First-principles data

[rev-vdW-DF2] the reaction SiHCl3* → SiHCl2* + Cl* on Si-terminated CoSi2(111) precovered with 1.8 PF3 per nm², 1.12 nm² cell: stretched Si-Cl bond length in the TS geometry (bond breaking) = 2.31 Å, magnitude of the imaginary frequency at the transition state in the rigid-slab approximation = 171 cm^-1, net adsorbate charge at the transition state from Bader analysis = -0.29 e, ZPE correction to the forward barrier = -0.03 eV